DFT results

Within r2SCAN+rVV10, BaSnF4 (P4/nmm) is found to have a formation energy of -3.40 eV per atom. Within DFT (r2SCAN), tetragonal Cu₃₀HSi₂ (P4/mmm) (no spin) is found to have a V/N of 11.2 Å3/atom. Within r2SCAN+rVV10, the (111) surface of Cs5P2I (I4/mcm) is found to have a γ_surf of 0.28 J/m². Within DFT (r2SCAN), Pb6GeO8 (F-43m) is found to have a net spin moment of 0.00 μ_B/atom. trigonal MgO₅Zn₄ (P3m1) was studied in hybrid DFT (HSE06), where its net spin moment equals 0.00 μ_B/atom. Within DFT (r2SCAN), a cubic MgRh₂Si(110) slab (Fm3̄m) is found to have an adsorption energy E_ads of C at the r2SCAN level of 2.48 eV, a CH₃ adsorption energy (r2SCAN) of 0.64 eV and a r2SCAN adsorption energy of C relative to that of CH₃ of 1.84 eV. Within hybrid DFT (HSE06), rhombohedral Bi₃SbTe₆ (R3m) is found to have a theoretical Eg^dir of 1.02 eV, a theoretical energy gap including spin-orbit interaction of 0.10 eV, a ρ of 7.03 g/cc and an E_compound − E_competing phases of 2 meV atom⁻¹. Interstitial Ga in HfTiN2 (R-3m) was studied in DFT (r2SCAN) (remark: with one N atom pushed out of its site), where its V(host + one Ga atom) − V(host) equals 26.6 Å3. YNb2O5N (P1) was studied in the study of doping limits (r2SCAN, against HSE06's band edges), where its n-type Fermi-level pinning position below the conduction band edge equals 0.52 eV and its p-type doping limit relative to the valence band maximum equals 3.32 eV. Within HSE06, as a correction to r2SCAN+rVV10, a stannite Cu₂SiTe₄Zn(001) slab (remark: about 0.3 eV more on a face of like energy) is found to have an ionization energy (HSE06) of 4.78 eV and a depth of the HSE06 conduction band edge below the vacuum level at the most stable surface of 3.75 eV. triclinic Bi₁₆GaO₅₆Sn₁₅ (P1̄) was studied in DFT (r2SCAN), where its V/N equals 13.8 Å3/atom. a triclinic Ag₄Al₂Zn₃(121̄) slab (P1̄) was studied in r2SCAN+rVV10, where its workfunction equals 4.65 eV.